Computed values

GGA-PBEsol predicts that CuAg2NbS3Te (space group Cc) has a formation energy of -0.46 eV atom⁻¹.
PET-OMat-S (machine-learned potential) gives CdAsP (space group I2$_{1}$2$_{1}$2$_{1}$, #24) a formation energy of -0.07 eV atom⁻¹.
WC predicts that YAlCu2O2Se2 (space group P4mm) (remark: doubtful: it includes the strain energy of another functional's geometry) has a formation energy of -1.58 eV atom⁻¹.
MS2 gives lithium metaarsenite (LiAsO$_{2}$) (space group P2$_{1}$/m, #11) (remark: doubtful: it includes the strain energy of another functional's geometry) a formation energy of -1.49 eV atom⁻¹.
r²SCAN gives SbAl7As8 (space group Pmm2) a formation energy of -0.45 eV atom⁻¹.
GGA-PBEsol gives intermetallic HfTaNb$_{2}$W$_{4}$ (space group C2/m, #12) a formation energy of 0.02 eV atom⁻¹.
LAK gives Al6NP3As2 (space group Pm) (remark: doubtful: it includes the strain energy of another functional's geometry) a formation energy of -0.66 eV atom⁻¹.
PBEsol+D3(BJ) gives silver phosphate (Ag$_{3}$PO$_{4}$) (space group P$\bar{4}$3m, #215) a formation energy of -0.95 eV atom⁻¹. Measurements on Ag3PO4 (P-43n) find a formation enthalpy of -988.31 kJ/mol.
rMS-RPBEl predicts that magnesium manganese chloride (Mg$_{2}$MnCl$_{6}$) (space group C2/m, #12) (ferromagnetic) (remark: doubtful: it includes the strain energy of another functional's geometry) has a formation energy of -1.58 eV atom⁻¹.
PET-MAD-S 1.6 (machine-learned potential) predicts that intermetallic Li$_{7}$Al$_{3}$ (space group C2/m, #12) has a formation energy of -0.12 eV atom⁻¹.
r²SCAN predicts that Mg3La3Pt2Ni (space group P-62m) has a formation energy of -0.73 eV atom⁻¹.
GAM predicts that MgZrGa6 (space group C2/m) (C2/m order) (remark: doubtful: it includes the strain energy of another functional's geometry) has a formation energy of -0.41 eV atom⁻¹.
HSE06 gives YSiGe (space group P6/mmm, #191) (remark: doubtful: it includes the strain energy of another functional's geometry) a formation energy of -0.49 eV atom⁻¹.
GGA-PBEsol gives cesium hexafluorostannate (Cs$_{2}$SnF$_{6}$) (space group Fm$\bar{3}$m, #225) a formation energy of -2.78 eV atom⁻¹.
SCAN predicts that intermetallic TaMo$_{3}$ (space group Fm$\bar{3}$m, #225) has a formation energy of -0.12 eV atom⁻¹.
LDA predicts that V$_{3}$GeN (space group Cmcm, #63) (remark: doubtful: it includes the strain energy of another functional's geometry) has a formation energy of -0.95 eV atom⁻¹.
r²SCAN predicts that MgRhF6 (space group P-3) has a formation energy of -2.36 eV atom⁻¹.
LDA gives K2NiF4-type Ba$_{2}$ZrO$_{4}$ a formation energy of -3.45 eV atom⁻¹.
HSE06 gives TiNb$_{3}$C$_{2}$P$_{2}$ (space group P3m1, #156) a formation energy of -1.04 eV atom⁻¹.
WC gives AgInGeS4 (space group I-4) a formation energy of -0.40 eV atom⁻¹.
MACE-MPA-0 (machine-learned potential) gives CeYCu4In2 (space group P4/mmm) a formation energy of -0.29 eV atom⁻¹.
rev-vdW-DF2 gives tungsten titanium selenide (WTi$_{3}$Se$_{8}$) (space group P$\bar{6}$m2, #187) a formation energy of -0.89 eV atom⁻¹.
LDA gives SrAg4Sn (space group F-43m) (remark: doubtful: it includes the strain energy of another functional's geometry) a formation energy of -0.26 eV atom⁻¹.
LDA predicts that molybdenum tungsten carbide (MoW$_{2}$C) (space group Cmcm, #63) (remark: doubtful: it includes the strain energy of another functional's geometry) has a formation energy of 0.11 eV atom⁻¹.